| Crystal | Symmetry | System | Functional | Remark | Result |
|---|---|---|---|---|---|
| BN | F-43m | vacancy of N next to interstitial H, charge +1, spin 1/2, about C3v symmetry, nucleus: N with 4 B at 1.54 to 1.56 Å, 2.21 Å from the atom with the most spin, mean of 3 alike | r2SCAN on HSE06 geometries | the sign means little, as η is near 1 | ¹⁴N NQCC 0.23 MHz |
| first intermediate in the aqueous cleavage of the Si-O bond of SiF3-OSiH3 (a cluster model of SiO2) by water (helped by acetic acid) | - | 3 further explicit waters, etchant at 1 mol/L, associative path; at this point: adduct | B3LYP-D4/C-PCM | - | internuclear distance of the scissile Si–O bond to the leaving group 1.650 angstrom |
| Pca2_1 Hf<sub>0.5</sub>Zr<sub>0.5</sub>O<sub>2</sub>(111) ferroelectric capacitor with Rh(111) electrodes under short-circuit boundary conditions | - | 6 cation planes thick, ordered alloy, fcc Rh strained to fit the film, abrupt single-domain model, polarization counted from cubic fluorite, with 1/2 O removed and 1/2 N added for each outermost cation at its top interface, polarized toward the top interface | LDA on r2SCAN+rVV10 geometries | not checked against measurements | electric field in the film perpendicular to the interfaces (positive in the polarisation direction) -1.6 MV/cm |
| S_Se–V_Se complex with the vacancy across the layer in free-standing monolayer 2H-WSe<sub>2</sub> | - | - | r2SCAN+rVV10 | a lower bound, as the guest's own compounds aren't counted; not checked against measurements | W-rich formation energy for charge state q = 0, with sulfur supplied from α-S 0.74 eV; Se-rich formation energy for charge state q = 0, with sulfur supplied from α-S 2.36 eV |
| a single In adatom at an A step (with a square microfacet) of Au(111) | - | - | transition-state theory on RPBE with r2SCAN+rVV10's prefactor | the same calculation in r2SCAN+rVV10 missed its lab check on barriers | hopping rate per path along the step edge, at its foot, at 25 °C 1.9e+09 s⁻¹; hopping rate per path along the step edge, at its foot, at 100 °C 8.1e+09 s⁻¹; hopping rate per path along the step edge, at its foot, at 250 °C 4.3e+10 s⁻¹; hopping rate per path along the step edge, at its foot, at 400 °C 1.1e+11 s⁻¹ |
| Ag | - | diffusion of Ag-site vanadium via Ag vacancies, path: the lowest for long-range travel | PBEsol | a rival form or path lies close; this method missed its lab check | lowest principal value of the migration dipole tensor, P<sub>saddle</sub> − ⟨P<sub>ground</sub>⟩ with the ground state averaged over its orientations (positive when it dilates the lattice) -1.0 eV; middle principal value of the elastic dipole difference between the transition state and the orientational average of the ground state, positive for expansion 0.6 eV; largest eigenvalue of ΔP<sub>ij</sub> = P<sub>ij</sub>(saddle) − ⟨P<sub>ij</sub>(ground state)⟩ averaged over orientations (positive for lattice expansion) 6.1 eV |
| pristine Mo(110) slab | - | band of the symmetric Mo-C stretch of C bonded to three Mo, O and Ru (mixed with the antisymmetric Ru-C stretch of C bonded to three Mo, O and Ru; the lower in wavenumber of 2 such; one mode per cell) at the reacting site after the step Ru(dmbd)(CO)3 → Ru(dmbd)(CO)2* + CO* (dmbd = 2,3-dimethylbutadiene), A<sub>cell</sub> = 1.1 nm² | r2SCAN+rVV10 | such values missed their lab check in r2SCAN+rVV10; the product may have lower forms | harmonic frequency 541 cm⁻¹; harmonic wavenumber after deuteration (H → D) 541 cm⁻¹ |
| GaAs | - | Si–vacancy complex (Si<sub>As</sub>–V<sub>As</sub>), total magnetic moment 1 μB for q = -1 and 0 μB for q = -2, metastable configuration at q = -1 | r²SCAN | one charge is never the lowest (negative U); the pair isn't bound at some charges; such energies were too low in their lab check | vertical defect-to-conduction-band transition energy, initial charge -2 0.63 eV; classical (Franck-Condon) emission energy for radiative hole capture at charge -2 0.33 eV |